First-principles data

Task: estimate the PET-MAD-S 1.6 (machine-learned potential) result for Mg4Rh2Ag3 [P-3m1].
Answer: arithmetic mean of the Voigt and Reuss shear moduli 34.83 GPa, aggregate Young's modulus Y (VRH) 93.00 GPa, C11 164.4 GPa, C12 68.71 GPa, C13 49.22 GPa and C33 182.0 GPa